With r²SCAN, we obtain for Ge substituting for In (site 3 of 3) in Ca2In8Ga (Cmmm) (1 in 24) a lattice constant a of 6.718 angstrom, a cell length b of 6.763 angstrom, a lattice parameter c of 12.39 angstrom, a mean dopant-site bond length (CN = 11) of 3.176 angstrom and a ΔV_atom/V_atom of -0.876 %.
Calculations on a BaPd4B(001) slab (Pnma) (11.9 Å film) with HSE yield a computed band gap of 0.00 eV.
Calculations on Cu2Pd4AuSn (Amm2) with r²SCAN yield an atomic volume of 15.1 Å³/atom.
With LAK, we obtain for Ta6FeGa2 (P-62m) (remark: doubtful: it includes the strain energy of another functional's geometry) a heat of formation of -0.12 eV per atom.
With N12-SX, we obtain for a FrScSe2(11-20) slab (P6_3/mmc) (8.0 Å film) a CBM depth below vacuum of 1.54 eV.
Calculations on FrAlGe (P4/nmm) with HSE12 (remark: doubtful) yield a density of electronic states g(E) within roughly 0.4 eV on either side of the Fermi level of 0.084 states/eV per atom.
Calculations on K2TeIBr3 (Fmm2) with HSE yield a GH of 4.35 GPa, a VRH Young's modulus of 11.26 GPa, a mixing enthalpy with respect to I4/mmm K2TeI4 and I4/mmm K2TeBr4 of 4.488 meV atom⁻¹, a Poisson's ratio (Voigt–Reuss–Hill average) of 0.293, a longitudinal sound velocity vl (polycrystalline) of 2.085 km s⁻¹ and a speed of sound (shear waves, polycrystal) of 1.129 km s⁻¹.
Calculations on a (010)-oriented film of MnIr5 (about 11 Å thick) with GGA-PBEsol yield a lattice constant a of 3.795 angstrom, a cell length b of 3.797 angstrom, a mean NN distance of 2.601 angstrom and a z_max − z_min of the atomic positions of 9.236 angstrom.
With HISS+SOC, we obtain for the (001) surface of LaAs2 (P21/c) (10.2 Å film) a computed band gap of 0.86 eV.
Calculations on Ti5Se2S2 (C2/m) with TM yield a computed band gap of 0.00 eV.
With N12, we obtain for a neutral Se monovacancy (site 2 of 5) in In7GaSe5S3 (P3m1) (48-atom cell, from the pure elements) (remark: doubtful: it includes the strain energy of another functional's geometry) a ΔEf of 1.94 eV.
With r²SCAN, we obtain for TaNbRu3 (Cmcm) a density ρ of 12.24 g/cm3, a mean NN distance of 2.621 angstrom, a lattice constant a of 4.490 angstrom, a cell length b of 15.53 angstrom, a lattice parameter c of 4.491 angstrom and an average distance d_avg from Ta to the 8 nearest atoms of 2.686 angstrom.